Computed values

LDA run on hexagonal ZnSe, (10-10)-oriented surface, film thickness 10.5 Å finished: valence band maximum below the vacuum level = 5.89 eV; vs measured: ZnSe (F-43m): ionisation energy 6.82 eV (vacuum-cleaved surface)
LDA run on Tl4In4ICl3Br4 (I4mm) finished: harmonic average of the effective mass of holes over crystal directions = 0.240 m0
PBE+D3(BJ) run on Au2PbP2 (Cmcm) finished: density of states N(E) averaged over approximately E_F ± 0.4 eV = 0.294 states/eV per atom
PBE run on wurtzite AlAs, (11-20)-oriented surface, film thickness 4.0 Å finished: valence band maximum below the vacuum level = 5.70 eV; vs measured: AlAs (F-43m): ionisation energy 6 eV
LDA run on 4H-SnS2, atomically thin sheet, 4-layer (remark: doubtful) finished: valence band maximum below the vacuum level = 6.76 eV; vs measured: SnS2 (P-3m1): ionisation energy 6.44 eV (single crystal, 300 K, slight surface contamination, possible band bending, XPS)
LDA run on GaAlAsBi (R3m), (11-20)-oriented surface, film thickness 10.5 Å finished: valence band maximum below the vacuum level = 4.66 eV
r²SCAN run on ordered In0.75Ga0.25P0.25As0.75 (Pm) (remark: doubtful: it includes the strain energy of another functional's geometry) finished: ΔE_f = -0.39 eV atom⁻¹
PBE run on NbCoTe2, sheet finished: work function Φ = 3.75 eV